DFT results

DD-PBE0 on HSE06 geometries run on Si, substitutional Au dopant next to interstitial F (Au_Si–F_i), charge -1, spin 1/2, about Cs symmetry, nucleus: Si with 3 Si at 2.32 to 2.36 Å and 1 Au at 2.43 Å, with the most spin (remark: sensitive to the k-mesh; the isotropic part lacks core polarization) finished: isotropic ²⁹Si hyperfine coupling a = -164 MHz, axial ²⁹Si hyperfine coupling b (A∥ = a + 2b) = -28.7 MHz